First-principles data

Compound & Symmetry & Case & Theory & Remark & Result \\
\hline
pristine Ru(0001) & - & reaction CoCp(CO)2 → Co(C5H5)(CO)* + CO* (CoCp(CO)2 = dicarbonyl(cyclopentadienyl)cobalt) at a full inhibitor layer of butanethiol (bound by BuSH → C4H9S* + ½ H2; 5.7 per nm²), less one molecule per cell,, 1.57 nm² cell, gas at 10 Pa & transition-state theory on r²SCAN+rVV10 & not checked against measurements; from a constrained structure, not a true saddle; the inhibitors move aside, over an unknown barrier; the top may be a constrained point on the way into the layer; with estimated vibrations & log10 of net reaction events per site per second at 150 °C, disregarding competing reactions -11.1; log10 of net reaction events per site per second at 250 °C, disregarding competing reactions -9.2; log10 of net reaction events per site per second at 350 °C, disregarding competing reactions -7.9 \\
PF3 on Co/Si-terminated CoSi(100) & - & - & rev-vdW-DF2 & this method missed its lab check & E_ads (negative if bound) -1.85 eV; E_form (ref. HF(g), PH3(g), H2(g)) -3.25 eV \\
amorphous In-Ga-Zn oxide (In:Ga:Zn = 1:3:2) & - & O atom (bonded to 2 Ga and 2 Zn; 2.69 Å from the defect) at interstitial H (charge +1; as a hydroxyl; nearest metals Zn at 2.5 Å, In at 2.5 Å, Ga at 2.5 Å, Zn at 2.6 Å and In at 2.7 Å) & r²SCAN & not checked against measurements; a learned potential made the glass; without the cell's charged background, about 0.2 eV higher per unit of positive charge; with the core hole its sign may differ & initial-state O 1s core-level binding energy shift relative to the O average in the defect-free film 0.92 eV; ΔE_B(O 1s, initial state) with respect to the same site in the defect-free cell -0.24 eV \\
ZrO2:Sc (Pca2₁, 6.25% cation-site substitution, 1.56% of O sites vacant for charge balance) & - & (111) film at 0% biaxial strain, one quasi-random Zr30Sc2O63 cell, single domain, axis 1 the long one and 3 along the polarization as counted from fluorite & r²SCAN & not checked against measurements & stiffness tensor element c44 79 GPa; stiffness tensor element c55 76 GPa; stiffness tensor element c66 110 GPa \\
SiH3(NMe2) adsorbed on Si(100)-(2×1), with one Cl on each dimer atom & - & coverage 0.85 per nm², intact & r²SCAN+rVV10 & - & closest nonbonded contact between adsorbate N and surface Cl 3.08 Å \\
isolated neutral C–Si diatomic system & - & lowest electronic state found, head-on collision, by centre-of-mass energy & scalar-relativistic PBE0 & not checked against measurements & r_min at 1000 eV 0.2885 Å; r_min at 3000 eV 0.1603 Å \\
(101) face of alpha-cristobalite SiO2 carrying 4.9 hydroxyls per square nanometre as single silanols & - & C atom (in a molecule with no bond to the surface; bonded to O and 2 C; one of 2 alike) of intact adsorbed hexafluoroacetylacetone (enol), coverage 0.61 per nm² & r²SCAN ΔSCF on r²SCAN+rVV10 geometries & not checked against measurements & initial-state part of the C 1s shift (relative to C bonded to O and 2 C in gaseous Hhfac, 1.31, 1.36 and 1.52 Å from its heavy neighbours) 0.65 eV \\
CH3C(CH2)N* dissociation to CH3CN* + CH2* on CoSi2(111)-Si & - & - & RPBE//rev-vdW-DF2 & - & activation barrier relative to the adsorbed reactant 1.70 eV \\
reaction Ti(CH3CH(CH3)O)* + H* → Ti* + CH3CH(CH3)OH* on Si-terminated C49-TiSi2(021) (axes a < c < b) & - & - & optB88-vdW//rev-vdW-DF2 & this method puts whole depositions too far uphill & ΔE of reaction with adsorbates at infinite separation 1.97 eV \\
gaseous Ta(NEtMe)⁺ & - & quartet, rearranged, cation of: (ethylmethylamido)tantalum & PBE0-D3(BJ)//ωB97X-D3(BJ) & the doublet is spin-contaminated, so the true gap may differ much; a ground state's spin is unsure & ΔE_el(quartet → doublet) 0.28 eV \\
interstitial K in phosphosilicate glass, one P to every eight Si & - & Fermi level at mid-gap & HSE06 on r²SCAN geometries & not checked against measurements; the glass is a bond-switching model & stable charge state q 1 e \\
Fe adatom on free-standing DV-graphene with 4 rim C atoms exchanged for O & - & at the transition state for passing through & r²SCAN+rVV10 & a lower path may be missing & energy required to deform the sheet 5.19 eV \\
CHC-covered Hf/N-terminated HfN(100) & - & 1.03 nm² cell & r²SCAN+rVV10//rev-vdW-DF2 & not checked against measurements & mean energy of formation per adsorbate from CH4(g) and H2(g) at 2.9 per nm² 3.27 eV; mean energy of formation per adsorbate from CH4(g) and H2(g) at 4.9 per nm² 3.36 eV; mean energy of formation per adsorbate from CH4(g) and H2(g) at 5.8 per nm² 3.36 eV; mean energy of formation per adsorbate from CH4(g) and H2(g) at 6.8 per nm² 3.38 eV \\
substitutional Cl on the Ru site at the RuAl(110)/Ti(0001) coincidence interface & - & one solute atom per 1.26 nm², matched at 10:18 surface cells, rotated by 5.3°, Ti strained by -2.2% and -4.2% & RPBE & the same calculation in r2SCAN missed its lab check; an idealized interface, with no sites tried inside the Ti; a lower structure may exist; a lower, rearranged form isn't counted; the conductor would break within itself first & Rice-Wang strengthening energy per solute atom (positive = strengthening, negative = embrittling), solute remaining on the Ti surface -4.33 eV \\
SiC & P63mc & recoiling C atom, 4H polytype, on one of the polytype's inequivalent sites, bonded to 4 Si, 192-atom cell at 0 K, kicked about 3° off the line of one of its bonds, towards that neighbour, 3° from pointing at a bonded neighbour, 68° from the c axis, on a line that passes 0.1 Å from the Si atom 1.9 Å ahead, one trajectory after a recoil of 42.8 eV & r²SCAN molecular dynamics & - & excess potential energy over the defect-free crystal at t = 272.76 fs 23.74 eV \\
rock-salt magnesium oxide & - & substitutional Nb on the Mg site (Nb_Mg), neutral, 3 unpaired electrons & r²SCAN + T-matrix and Boltzmann transport & this method missed its lab check; leaves out scattering by the defect's spin or reorientation & critical defect density n_c for a 10% loss of lattice thermal conductivity (LTC) at 300 K 2.4e+19 cm^-3; critical defect density n_c for a 50% loss of lattice thermal conductivity (LTC) at 300 K 4.3e+20 cm^-3 \\
hydroxylated ZrO2(-111) in the monoclinic phase, with 4.5 bridging OH/nm² & - & bis(ethylcyclopentadienyl)ruthenium adsorbed on a full inhibitor layer of (dimethylamino)trimethylsilane (bound by SiMe3(NMe2) + H* → SiC3H9* + C2H7N; 3.0 per nm²), less one molecule per cell,, 1.33 nm² cell & rev-vdW-DF2//r²SCAN+rVV10 & not checked against measurements & adsorption energy for molecular (undissociated) adsorption, negative if favorable -0.80 eV \\
amorphous In-Ga-Zn oxide (In:Ga:Zn = 2:1:1) & - & O atom (bonded to 2 In and 1 Ga at 1.83 to 2.17 Å), defect-free, quenched sample 7 & r²SCAN & such values missed their lab check; a learned potential made the glass & ¹⁷O quadrupolar coupling constant C_Q 5.94 MHz; electric field gradient asymmetry parameter 0.59 \\
zinc-blende indium arsenide & - & substitutional Cl on the As site (Cl_As), charge +2, no free-carrier scattering, 1e20 defects/cm³ & PBEsol (partly with r²SCAN force constants) + T-matrix and Boltzmann transport & the same calculation in r2SCAN missed its lab check on dopants that give free carriers; the defect's scattering is probably a little low; the host's gap nearly or wholly closes in this functional & lattice thermal conductivity at 300 K with defect scattering from force-constant changes only 10.2 W/(m·K) \\
a-In–Ga–Zn–O with cation ratio In:Ga:Zn = 3:1:1 & - & O atom (bonded to 4 In; 3.49 Å from the defect) at an O vacancy holding one H (charge -1; as H on metal; the missing O was bonded to 3 In and 1 Ga; nearest metals Ga at 1.4 Å, In at 2.0 Å, In at 2.5 Å, In at 3.6 Å and Ga at 3.9 Å) & r²SCAN & such values missed their lab check; a learned potential made the glass; metals trap two of the electrons, and in HSE06 such forms are almost never as stable as charge +1 & ¹⁷O quadrupolar coupling constant C_Q -3.08 MHz; electric field gradient asymmetry parameter 0.28 \\
isolated neutral In–Re diatomic system & - & lowest electronic state found, relative to the separate atoms & scalar-relativistic MP2 & not checked against measurements & interatomic potential energy U(r) at r = 1 Å 281.6 eV \\
bare α-Al2O3 (0001) substrate & - & surface Al atom (bonded to 3 O, and to S of the adsorbate; 0.6 Å above the adsorbate-free surface's top heavy atom) beside reacted H2S (split into SH (on Al) and H (on O)), coverage 0.73 per nm² & r²SCAN+rVV10 & other products may be lower & shortest Al–O bond length 1.72 Å; longest Al–O bond 1.89 Å; distance from surface Al to the bonded S atom of the adsorbate 2.21 Å \\
HfO2 (Pca2₁) doped with Si at 3.12% of the cation sublattice & - & stress-free, one quasi-random Hf31SiO64 cell, uniform polarization reversal with oxygen crossing the cation planes, through Pbcm & r²SCAN+rVV10 & - & average relative displacement of anions and cations on polarization reversal 0.737 Å; effective charge of an anion over its travel -2.05 e \\
C2H4 on 2×1-reconstructed Si0.5Ge0.5(100) with both atoms of each dimer capped by one Cl & - & coverage 0.82 per nm², reacted: 1 of its C on 1 Ge, 1 of its C on 1 Si, inserted into a surface bond, and in the surface 1 Ge-Si bond opened & RPBE-D3//r²SCAN+rVV10 & not checked against measurements; one random arrangement of the alloy; other products may be lower & adsorption energy with surface reaction, referenced to the gas-phase molecule (exothermic negative) -0.24 eV \\
CHCHCH on Al/Co-terminated CoAl(110) & - & - & rev-vdW-DF2 & this method missed its lab check & formation energy relative to CH4(g) and H2(g) 3.13 eV \\
gas-phase reaction SnCpCl3 → SnCl3 + Cp & - & - & PBE0-D3(BJ) & - & shortest Sn-C distance to the leaving group in the reactant geometry 2.167 Å; longest Sn-C contact to the leaving ligand before dissociation, in the reactant 3.588 Å; overall Wiberg-Mayer bond order between the leaving ligand and the rest of the complex 0.89; relaxed force constant of the breaking bond 178 N/m; Bader charge of the leaving ligand in the reactant -0.26 e; electronic bond dissociation energy without fragment relaxation 260 kJ mol⁻¹ \\
Ru solute at the Σ3 (111)[1-10] STGB in fcc Cu & - & one solute atom per 0.66 nm² & GGA-PBEsol & the same calculation in r2SCAN missed its lab check & segregation energy at the preferred site with respect to the substitutional position in bulk Cu (negative = exothermic) 0.05 eV \\
regular Si-Si bond with added H near the interface of nitrided SiO2 on Si(001) & - & 1.2 Å into the Si from interface 1 & HISS & one site in one model; not checked against measurements & energy of passivation with H2 molecules as the source or sink of atoms (E_F midway between the Si VBM and CBM, negative if exothermic) 0.45 eV \\
pristine W(110) & - & HfCl4 adsorbed on a full inhibitor layer of benzotriazole (bound by benzotriazole → C6H5N3*; 2.0 per nm²), less one molecule per cell,, 1.48 nm² cell, gas at 10 Pa & transition-state theory on r²SCAN+rVV10 & not checked against measurements; with estimated vibrations & log10 of the fractional coverage of physisorbed or chemisorbed intact molecules in equilibrium with the gas at 250 °C, not counting reactions 0.0 \\
antipolar orthorhombic (Pbca) ZrO2 with Ti on 18.8% of the cation sites & - & stress-free, one quasi-random Zr26Ti6O64 cell & HSE06 on r²SCAN+rVV10 geometries & not checked against measurements & highest occupied state relative to that of the ferroelectric Pca2_1 phase (anion alignment) -0.07 eV; ΔE_CBM vs polar Pca21 phase (anion alignment) -0.20 eV \\
gas-phase reaction YCl2(OMe) → YCl2 + OMe & - & - & PBE0-D3(BJ) & not checked against measurements & BDE_298 468.3 kJ mol⁻¹; molar reaction entropy Δ_rS_m at 298 K and 1 bar 138 J/(mol K) \\
N2(ads) → 2 N(ads) on Mo(110) with 10.7 preadsorbed F atoms per nm² & - & 1.12 nm² cell & RPBE//rev-vdW-DF2 & the layer has a lower arrangement that the search missed; the layer rearranges into a higher form than its reference, and a lower one may exist; any barrier to entering the layer is left out & transition-state energy referenced to the vapor-phase reactant 0.60 eV \\